Calculated properties

DFT-r2SCAN run on AgCuGa2Se4 (space group I-4, #82) finished: hole polaron coupling constant α = 0.38, electron polaron coupling constant α = 0.16
DFT-r2SCAN run on strontium magnesium tungstate (space group I4/m, #87) finished: hole polaron coupling constant α = 4.9, electron polaron coupling constant α = 3.6